1. Ge(110), with one H on each top Ge atom, etch step (*Ge)(*GeH)GeF2 + HF(g) + HF(g) → (*GeH)GeF3 + *GeH + HF(g) (HF breaking the Ge-Ge back bond, with a second HF as the proton's relay; once the site has reacted with 1 HF), 1.36 nm² cell: HSE06-D3(BJ)//r²SCAN+rVV10 (remark: r2SCAN+rVV10 missed its lab check on barriers; a higher saddle may lie on the way; the relay never takes the proton) activation energy from the adsorbed state 1.85 eV, E_TS (relative to separated reactants) 1.00 eV, reverse energy barrier ΔE‡ relative to an intermediate 1.81 eV